First-principles data

Crystal, System, Method, Remark, Zn 2p core-level binding energy shift relative to the Zn average in the defect-free film [eV]
amorphous InGaZnO4 with a low mass density of 5.53 g cm⁻³, "Zn atom (neighbours O at 1.98, 2.03 and 2.09 Å; H at 1.71 Å; nearest metal Zn at 3.02 Å; 1.71 Å from the defect) at an O vacancy holding one H (charge -1; as H on metal; the missing O was bonded to 1 In, 1 Ga and 1 Zn; nearest metals Zn at 1.8 Å, In at 2.4 Å, Ga at 2.8 Å, In at 2.9 Å and Zn at 3.0 Å)", LAK ΔSCF on r2SCAN geometries, "not checked against measurements; a learned potential made the glass; metals trap two of the electrons, and in HSE06 such forms are almost never as stable as charge +1; includes a lasting rearrangement of the glass; without the cell's charged background, about 0.2 eV higher per unit of positive charge", 0.40